Relaxed structures from a DFT study of these cases:
- bis(diethylamino)silane adsorbed on a full inhibitor layer of butanethiol (bound by BuSH → C4H9S* + ½ H2; 5.7 per nm²) on bare Ru(0001)
- the reaction SiH2(NEt2)2 → C8H21N2Si* + H* (by C-H scission; SiH2(NEt2)2 = bis(diethylamino)silane) at a full inhibitor layer of butanethiol (bound by BuSH → C4H9S* + ½ H2; 5.7 per nm²) on bare Ru(0001)
- the reaction SiH2(NEt2)2 → SiH(NEt2)2* + H* (SiH2(NEt2)2 = bis(diethylamino)silane) at a full inhibitor layer of butanethiol (bound by BuSH → C4H9S* + ½ H2; 5.7 per nm²) on bare Ru(0001)
- the reaction [C4H9S]* + SiH2(NEt2)2 → NEt2* + [C4H9S]SiH2(NEt2) (SiH2(NEt2)2 = bis(diethylamino)silane) at a full inhibitor layer of butanethiol (bound by BuSH → C4H9S* + ½ H2; 5.7 per nm²) on bare Ru(0001)
- bis(diethylamino)silane adsorbed on a full inhibitor layer of butanethiol (bound by BuSH → C4H9S* + ½ H2; 5.7 per nm²), less one molecule per cell, on bare Ru(0001)
- the reaction SiH2(NEt2)2 → SiH(NEt2)2* + H* (SiH2(NEt2)2 = bis(diethylamino)silane) at a full inhibitor layer of butanethiol (bound by BuSH → C4H9S* + ½ H2; 5.7 per nm²), less one molecule per cell, on bare Ru(0001)
- the reaction SiH2(NEt2)2 → C8H21N2Si* + H* (by C-H scission; SiH2(NEt2)2 = bis(diethylamino)silane) at a full inhibitor layer of butanethiol (bound by BuSH → C4H9S* + ½ H2; 5.7 per nm²), less one molecule per cell, on bare Ru(0001)
- the reaction [C4H9S]* + SiH2(NEt2)2 → NEt2* + [C4H9S]SiH2(NEt2) (SiH2(NEt2)2 = bis(diethylamino)silane) at a full inhibitor layer of butanethiol (bound by BuSH → C4H9S* + ½ H2; 5.7 per nm²), less one molecule per cell, on bare Ru(0001)

They can include metastable forms and reference structures, such as a clean host or a free molecule. Learned potentials proposed many of the starting structures, and made any amorphous part.

A slab (C44H103N2Ru100S9Si), relaxed in r2SCAN+rVV10 with the first 50 atoms held:
259
Lattice="13.485 0 0 -6.7425 11.6784 0 0 0 32.5" pbc="T T F"
Ru 0 1.557 6
Ru 2.697 1.557 6
Ru 5.394 1.557 6
Ru 8.091 1.557 6
Ru 10.788 1.557 6
Ru -1.349 3.893 6
Ru 1.348 3.893 6
Ru 4.045 3.893 6
Ru 6.742 3.893 6
Ru 9.439 3.893 6
Ru -2.697 6.229 6
Ru 0 6.229 6
Ru 2.697 6.229 6
Ru 5.394 6.229 6
Ru 8.091 6.229 6
Ru -4.046 8.564 6
Ru -1.349 8.564 6
Ru 1.348 8.564 6
Ru 4.045 8.564 6
Ru 6.742 8.564 6
Ru -5.394 10.9 6
Ru -2.697 10.9 6
Ru 0 10.9 6
Ru 2.697 10.9 6
Ru 5.394 10.9 6
Ru 1.348 0.779 8.126
Ru 4.045 0.779 8.126
Ru 6.742 0.779 8.126
Ru 9.439 0.779 8.126
Ru 12.136 0.779 8.126
Ru 0 3.114 8.126
Ru 2.697 3.114 8.126
Ru 5.394 3.114 8.126
Ru 8.091 3.114 8.126
Ru 10.788 3.114 8.126
Ru -1.349 5.45 8.126
Ru 1.348 5.45 8.126
Ru 4.045 5.45 8.126
Ru 6.742 5.45 8.126
Ru 9.439 5.45 8.126
Ru -2.697 7.786 8.126
Ru 0 7.786 8.126
Ru 2.697 7.786 8.126
Ru 5.394 7.786 8.126
Ru 8.091 7.786 8.126
Ru -4.046 10.121 8.126
Ru -1.349 10.121 8.126
Ru 1.348 10.121 8.126
Ru 4.045 10.121 8.126
Ru 6.742 10.121 8.126
Ru 2.691 1.569 10.25
Ru 5.388 1.556 10.237
Ru 8.088 1.551 10.24
Ru 10.783 1.559 10.24
Ru -1.359 3.894 10.248
Ru 1.357 3.883 10.248
Ru 6.735 3.9 10.244
Ru -2.701 6.234 10.232
Ru -0.008 6.221 10.231
Ru 8.09 6.23 10.243
Ru -4.051 8.569 10.239
Ru -1.347 8.557 10.241
Ru 1.355 8.554 10.247
Ru 4.052 8.565 10.236
Ru -2.708 10.902 10.238
Ru 0.003 10.905 10.244
Ru 2.702 10.899 10.233
Ru 0.009 1.553 10.257
Ru 4.042 3.893 10.255
Ru 9.446 3.895 10.251
Ru 2.698 6.231 10.258
Ru 5.4 6.241 10.253
Ru 6.736 8.571 10.27
Ru -5.392 10.902 10.264
Ru 5.397 10.9 10.258
Ru 1.355 0.784 12.34
Ru 4.053 0.774 12.293
Ru 6.772 0.773 12.316
Ru 9.433 0.769 12.295
Ru 12.128 0.781 12.316
Ru -0.005 3.135 12.314
Ru 5.397 3.096 12.311
Ru 10.776 3.111 12.32
Ru 8.073 3.15 12.295
Ru -1.336 5.437 12.303
Ru 4.048 5.423 12.313
Ru 9.413 5.434 12.323
Ru 1.335 5.476 12.294
Ru 6.755 5.464 12.283
Ru -2.678 7.745 12.308
Ru 0.005 7.792 12.313
Ru 2.703 7.772 12.323
Ru 8.087 7.775 12.319
Ru -4.019 10.121 12.327
Ru -1.339 10.115 12.298
Ru 1.341 10.13 12.311
Ru 4.044 10.112 12.315
Ru 2.687 3.147 12.352
Ru 5.427 7.772 12.352
Ru 6.748 10.175 12.351
S 5.362 1.506 14.047
S -4.025 8.491 14.02
S 4.021 8.572 14.033
S 0.011 9.313 14.035
S 10.655 1.562 14.075
S -0.154 4.605 14.114
S 3.593 4.305 14.297
S 8.502 4.402 14.258
S -5.866 11.326 14.32
H 6.221 4.64 15.105
H 7.072 6.195 15.113
H 2.069 6.019 15.189
H -0.056 1.666 15.274
H -2.194 4.218 15.293
C 7.17 5.13 15.343
H 8.658 1.415 15.38
H 3.522 1.801 15.494
C -0.015 0.632 15.622
C -1.189 4.475 15.632
C 2.857 5.385 15.602
H 12.448 0.256 15.7
C 4.488 1.317 15.66
C 9.706 1.261 15.652
H 4.315 0.243 15.769
C -4.521 8.223 15.771
H 7.892 8.437 15.78
C 3.838 8.887 15.849
H 9.866 0.197 15.851
H 3.708 6.019 15.876
H -1.632 6.554 15.851
H 9.116 7.153 15.941
C 0.148 9.122 15.852
H 3.197 9.77 15.912
H 5.751 9.829 15.905
H 1.036 8.509 16.02
H -0.614 11.082 16.127
H -0.779 3.641 16.207
H -0.73 8.55 16.157
H 1.126 10.989 16.234
H 3.302 8.032 16.268
C -1.159 5.755 16.436
H 5.751 8.17 16.462
C 5.187 9.108 16.504
H -3.92 10.129 16.54
C 0.202 10.478 16.524
H 9.892 3.168 16.593
H 1.437 4.095 16.572
H -0.118 6.06 16.598
H 5.283 3.009 16.696
H 1.762 0.858 16.808
H 6.269 1.562 16.849
C 5.233 1.922 16.83
C 10.128 2.125 16.819
C 2.396 4.577 16.801
C 7.579 4.893 16.789
H -2.717 8.863 16.759
C -3.793 9.071 16.792
C 0.736 0.492 16.936
H 8.616 5.224 16.928
H 11.211 2.068 16.955
H 3.108 3.767 16.99
H 7.576 3.817 16.998
H -5.919 11.108 17.193
H 6.705 6.689 17.549
H -2.939 5.541 17.632
H 5.655 5.291 17.678
C -1.855 5.584 17.785
C 6.696 5.622 17.792
H 0.03 2.306 17.855
H 1.662 6.313 17.853
H 8.344 1.749 17.966
C 5.074 9.59 17.952
C 0.099 10.402 18.044
H 4.416 10.468 17.983
C 0.067 1.235 18.089
C 4.539 1.581 18.144
C 9.43 1.719 18.115
H 3.482 1.86 18.067
C 2.283 5.432 18.061
H 12.51 0.905 18.171
H -1.578 4.614 18.215
C -4.347 8.786 18.187
H 8.053 8.948 18.172
H 4.554 0.495 18.284
H 3.277 5.819 18.311
H -1.691 7.674 18.337
H 6.053 9.945 18.287
H -0.867 9.965 18.318
H 9.672 0.676 18.357
H -4.207 7.724 18.417
H 1.201 8.558 18.383
H 2.195 10.016 18.386
H 0.098 11.42 18.449
H 3.582 8.163 18.657
C 1.225 9.609 18.685
C -1.505 6.689 18.769
H 5.249 7.666 18.926
C 4.576 8.525 18.922
H 9.586 3.668 19.043
H 0.704 4.311 19.041
H -0.446 6.644 19.037
H -3.832 10.703 19.058
H 5.086 3.36 19.25
C 1.717 4.667 19.249
C 7.164 5.426 19.228
C 5.157 2.273 19.349
C 9.816 2.627 19.276
C -3.722 9.639 19.281
C 0.766 1.023 19.424
H 1.818 1.313 19.371
H 8.171 5.828 19.364
H -2.655 9.43 19.382
H 6.216 2.019 19.451
H 10.888 2.563 19.482
H 2.332 3.793 19.478
H 7.197 4.367 19.491
H -2.087 6.614 19.691
H -6.015 11.65 19.721
H 1.165 9.642 19.774
H 6.507 5.926 19.943
H 4.526 8.908 19.943
H 11.544 0.143 20.141
H 1.675 5.288 20.148
H 0.3 1.61 20.219
H 9.283 2.364 20.192
H 4.658 1.987 20.277
H -4.188 9.45 20.251
H 2.964 10.357 20.783
H -1.067 10.555 20.813
H -0.555 8.285 20.9
H 1.03 7.557 21.029
H 9.278 0.326 21.16
C 4.651 11.609 21.201
H 5.345 10.818 21.495
C 3.211 11.187 21.45
H 0.169 11.636 21.462
C 0.194 7.939 21.623
C -0.712 11.045 21.722
H 11.657 0.834 21.755
H -0.745 5.994 21.825
H 5.246 0.046 22.062
H 2.99 8.127 22.359
N 0.66 9.077 22.399
C -0.385 6.805 22.463
H 9.457 1.877 22.846
C -0.368 10.027 22.805
N 2.948 10.749 22.814
H 0.378 6.401 23.132
H -1.221 7.149 23.074
Si 2.24 9.21 23.056
H -1.275 9.489 23.11
H 8.12 1.136 23.732
H -0.022 10.56 23.698
C 9.195 1.329 23.754
C 9.979 0.026 23.872
H 11.053 0.254 23.901
H 2.283 9.028 24.534
H 9.412 1.98 24.603
H 3.003 11.223 24.825

A slab (C44H103N2Ru100S9Si), relaxed in r2SCAN+rVV10 with the first 50 atoms held:
259
Lattice="13.485 0 0 -6.7425 11.6784 0 0 0 32.5" pbc="T T F"
Ru 0 1.557 6
Ru 2.697 1.557 6
Ru 5.394 1.557 6
Ru 8.091 1.557 6
Ru 10.788 1.557 6
Ru -1.349 3.893 6
Ru 1.348 3.893 6
Ru 4.045 3.893 6
Ru 6.742 3.893 6
Ru 9.439 3.893 6
Ru -2.697 6.229 6
Ru 0 6.229 6
Ru 2.697 6.229 6
Ru 5.394 6.229 6
Ru 8.091 6.229 6
Ru -4.046 8.564 6
Ru -1.349 8.564 6
Ru 1.348 8.564 6
Ru 4.045 8.564 6
Ru 6.742 8.564 6
Ru -5.394 10.9 6
Ru -2.697 10.9 6
Ru 0 10.9 6
Ru 2.697 10.9 6
Ru 5.394 10.9 6
Ru 1.348 0.779 8.126
Ru 4.045 0.779 8.126
Ru 6.742 0.779 8.126
Ru 9.439 0.779 8.126
Ru 12.136 0.779 8.126
Ru 0 3.114 8.126
Ru 2.697 3.114 8.126
Ru 5.394 3.114 8.126
Ru 8.091 3.114 8.126
Ru 10.788 3.114 8.126
Ru -1.349 5.45 8.126
Ru 1.348 5.45 8.126
Ru 4.045 5.45 8.126
Ru 6.742 5.45 8.126
Ru 9.439 5.45 8.126
Ru -2.697 7.786 8.126
Ru 0 7.786 8.126
Ru 2.697 7.786 8.126
Ru 5.394 7.786 8.126
Ru 8.091 7.786 8.126
Ru -4.046 10.121 8.126
Ru -1.349 10.121 8.126
Ru 1.348 10.121 8.126
Ru 4.045 10.121 8.126
Ru 6.742 10.121 8.126
Ru 2.69 1.569 10.249
Ru 5.388 1.557 10.234
Ru 8.088 1.553 10.235
Ru 10.784 1.559 10.237
Ru 1.356 3.883 10.249
Ru 6.735 3.9 10.245
Ru -2.701 6.235 10.233
Ru -0.009 6.225 10.231
Ru 8.091 6.229 10.243
Ru -4.051 8.57 10.238
Ru -1.346 8.556 10.244
Ru 1.354 8.555 10.249
Ru 4.052 8.564 10.235
Ru -2.708 10.904 10.238
Ru 0.005 10.906 10.242
Ru 2.703 10.9 10.232
Ru 0.01 1.555 10.256
Ru -1.357 3.894 10.25
Ru 4.04 3.893 10.255
Ru 9.446 3.896 10.251
Ru 2.698 6.231 10.259
Ru 5.4 6.241 10.253
Ru 6.736 8.571 10.27
Ru -5.392 10.904 10.263
Ru 5.4 10.9 10.255
Ru 1.356 0.784 12.341
Ru 4.054 0.774 12.29
Ru 6.775 0.774 12.307
Ru 9.435 0.769 12.288
Ru 12.128 0.781 12.311
Ru -0.002 3.142 12.319
Ru 5.4 3.099 12.311
Ru 10.778 3.109 12.32
Ru 8.076 3.152 12.296
Ru -1.34 5.44 12.308
Ru 4.049 5.419 12.318
Ru 9.413 5.43 12.326
Ru 1.337 5.481 12.291
Ru 6.749 5.467 12.28
Ru -2.677 7.745 12.309
Ru 0.007 7.81 12.319
Ru 2.699 7.769 12.325
Ru 8.087 7.773 12.32
Ru -4.02 10.12 12.326
Ru -1.346 10.116 12.294
Ru 1.35 10.129 12.309
Ru 4.046 10.115 12.312
Ru 6.749 10.175 12.35
Ru 2.685 3.146 12.354
Ru 5.424 7.771 12.353
S 5.388 1.489 14.032
S -4.025 8.489 14.019
S 4.011 8.574 14.026
S 10.661 1.539 14.07
S -0.181 4.608 14.129
S 0.014 9.349 14.052
S 3.591 4.282 14.298
S 8.536 4.376 14.27
S -5.842 11.309 14.312
H 6.245 4.605 15.087
H 7.083 6.168 15.088
H 2.045 5.965 15.208
H 8.646 1.313 15.345
H 0.047 1.662 15.289
H -2.183 4.012 15.278
C 7.188 5.105 15.329
H 3.572 1.642 15.528
C 0.028 0.622 15.618
C 9.693 1.17 15.623
C -1.196 4.304 15.634
C 2.841 5.338 15.616
H 4.459 0.117 15.726
H 12.471 0.299 15.668
C 4.566 1.203 15.653
H 9.867 0.103 15.791
C -4.531 8.248 15.77
H 1.077 8.206 15.833
H 7.899 8.536 15.784
C 0.162 8.805 15.797
C 3.803 8.849 15.841
H 3.683 5.978 15.9
H 9.034 7.17 15.936
H 3.109 9.691 15.921
H 5.653 9.91 15.936
H -1.804 6.311 16.047
H -0.684 8.137 15.961
H -0.733 3.453 16.139
H 3.318 7.958 16.242
H 5.756 8.233 16.422
C -1.251 5.507 16.548
C 5.135 9.132 16.503
H -3.787 10.103 16.545
H 0.941 10.68 16.523
H 9.828 3.051 16.616
H 1.431 4.024 16.57
H 5.38 2.889 16.689
H -0.238 5.881 16.731
H -2.679 8.75 16.749
H 1.786 0.749 16.844
C 5.309 1.804 16.826
C 10.088 2.01 16.818
C 2.384 4.513 16.805
C 7.579 4.891 16.784
C -3.736 9.037 16.789
C 0.179 9.941 16.799
H -0.784 10.463 16.774
C 0.746 0.415 16.941
H 6.335 1.419 16.857
H 8.607 5.242 16.935
H 11.171 1.976 16.964
H 3.106 3.706 16.983
H 7.589 3.817 17.004
H -5.949 11.021 17.162
H 6.664 6.681 17.511
H 5.633 5.267 17.631
H 10.511 4.953 17.708
C 6.666 5.616 17.762
H 8.304 1.526 17.913
H 0.059 2.216 17.902
C -1.913 5.156 17.878
H 1.621 6.221 17.89
H 3.544 1.791 18.047
C 4.996 9.539 17.969
H 4.364 10.434 18.033
C 0.082 1.139 18.108
C 4.592 1.481 18.132
C 9.386 1.541 18.088
C 2.266 5.351 18.075
H 12.521 0.818 18.181
C -4.292 8.786 18.19
H 1.442 8.956 18.229
H 8.13 9.054 18.204
C 0.443 9.406 18.204
H 4.572 0.394 18.261
H 9.67 0.501 18.293
H -1.49 4.218 18.255
H 3.253 5.76 18.317
H 5.979 9.841 18.345
H -4.256 7.711 18.4
H -0.256 8.587 18.409
H -2.094 7.206 18.539
H 3.384 8.232 18.64
H 4.985 7.512 18.728
C -1.748 6.245 18.922
C 4.432 8.443 18.863
H 9.37 3.439 19.131
H 0.726 4.192 19.076
H -3.654 10.631 19.126
H 1.014 11.286 19.124
C 7.107 5.438 19.209
H -0.696 6.359 19.196
C 5.22 2.145 19.347
C 9.695 2.411 19.299
H 5.147 3.233 19.273
C 1.739 4.558 19.263
H -2.49 9.314 19.279
C -3.557 9.554 19.278
C 0.321 10.459 19.294
H -0.688 10.877 19.323
C 0.782 0.882 19.434
H 1.832 1.183 19.392
H 6.28 1.889 19.435
H 8.12 5.823 19.355
H 10.769 2.434 19.504
H 2.371 3.688 19.462
H 7.113 4.384 19.493
H -5.987 11.498 19.688
H -2.311 6.027 19.833
H 6.448 5.965 19.903
H 4.493 8.71 19.918
H 11.341 0.124 20.099
H 9.192 2.043 20.197
H 1.713 5.164 20.172
H 0.311 1.432 20.251
H 4.727 1.84 20.273
H -3.952 9.321 20.269
H 0.535 10.04 20.278
H 2.889 10.174 20.698
H 0.794 7.458 20.78
C 4.604 11.399 21.113
H -0.789 8.04 21.248
H 5.352 10.604 21.161
H 9.241 0.013 21.465
C 3.225 10.867 21.476
H -0.631 5.585 21.633
C 0.142 7.618 21.646
H 11.664 0.523 21.781
H 3 7.702 21.769
H -1.436 10.166 21.924
C -0.141 6.278 22.32
H -0.104 11.216 22.413
N 0.773 8.593 22.524
H 0.792 5.821 22.658
N 3.193 10.156 22.749
Si 2.466 8.609 22.822
C -0.832 10.487 22.775
H -0.788 6.401 23.191
H 9.709 1.21 23.376
C -0.12 9.307 23.428
H -1.494 10.982 23.488
H -0.861 8.615 23.85
H 4.729 11.14 23.798
C 3.665 10.893 23.912
C 9.625 0.493 24.195
H 2.812 8.125 24.188
H 8.565 0.275 24.343
H 0.465 9.672 24.28
H 3.6 10.226 24.774
H 10.007 0.977 25.096

A slab (C36H81Ru100S9), relaxed in r2SCAN+rVV10 with the first 50 atoms held:
226
Lattice="13.485 0 0 -6.7425 11.6784 0 0 0 27.5" pbc="T T F"
Ru 0 1.557 6
Ru 2.697 1.557 6
Ru 5.394 1.557 6
Ru 8.091 1.557 6
Ru 10.788 1.557 6
Ru -1.349 3.893 6
Ru 1.348 3.893 6
Ru 4.045 3.893 6
Ru 6.742 3.893 6
Ru 9.439 3.893 6
Ru -2.697 6.229 6
Ru 0 6.229 6
Ru 2.697 6.229 6
Ru 5.394 6.229 6
Ru 8.091 6.229 6
Ru -4.046 8.564 6
Ru -1.349 8.564 6
Ru 1.348 8.564 6
Ru 4.045 8.564 6
Ru 6.742 8.564 6
Ru -5.394 10.9 6
Ru -2.697 10.9 6
Ru 0 10.9 6
Ru 2.697 10.9 6
Ru 5.394 10.9 6
Ru 1.348 0.779 8.126
Ru 4.045 0.779 8.126
Ru 6.742 0.779 8.126
Ru 9.439 0.779 8.126
Ru 12.136 0.779 8.126
Ru 0 3.114 8.126
Ru 2.697 3.114 8.126
Ru 5.394 3.114 8.126
Ru 8.091 3.114 8.126
Ru 10.788 3.114 8.126
Ru -1.349 5.45 8.126
Ru 1.348 5.45 8.126
Ru 4.045 5.45 8.126
Ru 6.742 5.45 8.126
Ru 9.439 5.45 8.126
Ru -2.697 7.786 8.126
Ru 0 7.786 8.126
Ru 2.697 7.786 8.126
Ru 5.394 7.786 8.126
Ru 8.091 7.786 8.126
Ru -4.046 10.121 8.126
Ru -1.349 10.121 8.126
Ru 1.348 10.121 8.126
Ru 4.045 10.121 8.126
Ru 6.742 10.121 8.126
Ru 0.001 1.562 10.233
Ru 2.695 1.568 10.221
Ru 5.404 1.556 10.246
Ru 8.07 1.551 10.226
Ru 10.778 1.563 10.233
Ru 1.344 3.894 10.247
Ru 4.048 3.898 10.238
Ru 6.749 3.897 10.236
Ru -2.691 6.237 10.245
Ru 2.703 6.229 10.239
Ru -1.348 8.563 10.232
Ru 1.349 8.565 10.239
Ru -5.395 10.895 10.231
Ru -2.707 10.89 10.247
Ru 2.701 10.894 10.246
Ru -1.359 3.897 10.256
Ru 9.447 3.889 10.255
Ru -0.005 6.227 10.253
Ru 5.403 6.22 10.252
Ru 8.093 6.233 10.256
Ru -4.061 8.569 10.268
Ru 4.041 8.559 10.25
Ru 6.742 8.575 10.281
Ru -0.001 10.907 10.252
Ru 5.413 10.886 10.279
Ru 1.339 0.811 12.257
Ru 4.073 0.779 12.3
Ru 6.768 0.794 12.293
Ru 9.399 0.762 12.285
Ru 12.132 0.783 12.298
Ru 0.005 3.138 12.326
Ru 2.695 3.09 12.304
Ru 5.386 3.119 12.322
Ru 8.044 3.12 12.317
Ru 10.77 3.084 12.326
Ru 1.342 5.446 12.3
Ru 6.735 5.448 12.284
Ru 9.41 5.423 12.323
Ru -1.333 5.456 12.348
Ru 4.065 5.468 12.324
Ru -2.71 7.772 12.315
Ru -0.029 7.807 12.309
Ru 2.693 7.763 12.306
Ru 5.421 7.789 12.33
Ru -4.022 10.134 12.328
Ru -1.345 10.127 12.31
Ru 1.358 10.125 12.33
Ru 4.016 10.11 12.317
Ru 8.115 7.736 12.361
Ru 6.708 10.141 12.539
S 10.698 1.394 14.035
S 4.042 2.366 14.032
S -0.029 9.345 14.049
S 2.823 6.296 14.095
S -5.37 11.21 14.098
S -0.885 4.149 14.249
S -3.939 8.119 14.239
S 5.349 9.188 14.163
S 8.64 4.252 14.263
H 6.365 4.663 15.051
H 1.114 1.542 15.348
H 7.414 6.077 15.286
C 7.355 4.988 15.384
H 1.001 5.178 15.386
H 9.777 6.057 15.528
C 0.875 0.508 15.605
H 8.95 1.113 15.604
H -2.302 7.101 15.626
H -0.212 0.421 15.667
C 10.028 0.961 15.699
C 0.209 4.498 15.694
H 4.565 6.491 15.708
C 3.525 6.823 15.738
C -3.391 7.091 15.676
H 3.504 7.914 15.705
H 7.217 9.203 15.676
C 4.047 2.692 15.834
C 6.174 8.915 15.817
C -0.281 8.969 15.838
H 3.476 11.568 15.82
H 0.666 3.528 15.913
H 4.299 3.75 15.944
H -0.14 7.888 15.91
H 6.138 7.835 15.966
H -1.329 9.205 16.039
H 6.032 1.984 16.241
H 3.017 2.545 16.173
H 4.797 0.744 16.319
H 1.695 9.531 16.463
C 5.007 1.789 16.579
H 10.394 2.854 16.619
H 2.683 0.109 16.685
H 0.489 10.784 16.708
C 1.602 0.026 16.844
H 11.701 1.704 16.845
C 10.609 1.799 16.819
C 7.664 4.533 16.803
H -1.637 4.733 16.797
C 0.657 9.703 16.774
H 5.603 10.726 16.846
H 7.577 3.441 16.866
C -0.579 4.999 16.903
H -0.55 6.093 16.937
H 1.752 6.561 16.933
H -3.717 8.794 16.937
H 8.711 4.763 17.034
H 2.854 5.195 16.975
C 2.813 6.29 16.964
H 8.49 7.6 17.016
C -3.906 7.713 16.962
H 4.432 9.432 16.977
C 5.508 9.642 16.972
H -5.335 10.639 16.994
H 5.719 4.936 17.617
H 6.84 6.274 17.741
C 6.763 5.185 17.841
H 1.499 1.852 17.975
C 1.203 0.804 18.094
H 8.915 1.418 18.073
C 4.879 1.992 18.085
H 0.11 0.813 18.181
C 10.008 1.381 18.157
H -0.248 3.353 18.228
C -0.047 4.429 18.216
H 1.042 4.532 18.242
H -3.43 6.047 18.245
H 4.526 6.683 18.192
C 3.447 6.847 18.237
C -3.264 7.13 18.214
H -2.18 7.264 18.153
H 0.635 8.133 18.237
C 0.455 9.215 18.208
H 5.128 3.027 18.337
H 3.306 7.933 18.254
C 6.114 9.227 18.314
H 7.192 9.409 18.295
H 10.26 0.334 18.356
H 3.831 1.858 18.371
H 5.999 8.147 18.44
H -0.596 9.35 18.494
H 6.809 1.188 18.628
H 5.508 -0.001 18.655
C 5.756 1.04 18.881
H 2.405 9.826 18.913
H 10.17 3.297 19.143
C 1.359 9.909 19.214
H 2.899 0.174 19.296
C 10.456 2.256 19.317
C 7.109 4.78 19.267
H 1.13 10.973 19.287
C 1.811 0.233 19.369
H 11.541 2.228 19.44
H 7.076 3.695 19.389
H 5.568 11.026 19.404
H -1.73 4.946 19.486
C -0.648 5.077 19.455
H 8.119 5.107 19.527
H 3.066 5.159 19.543
H -0.451 6.153 19.473
C 2.901 6.24 19.52
C -3.792 7.772 19.49
H -3.603 8.849 19.488
C 5.491 9.941 19.505
H 1.828 6.412 19.619
H 8.613 7.628 19.584
H 4.432 9.693 19.603
H -5.298 10.902 19.562
H 5.647 1.187 19.957
H 6.42 5.221 19.991
H 1.567 0.847 20.239
H 1.26 9.473 20.21
H 10.004 1.939 20.259
H -0.233 4.647 20.37
H 3.39 6.671 20.397
H -3.319 7.351 20.38
H 5.983 9.659 20.439
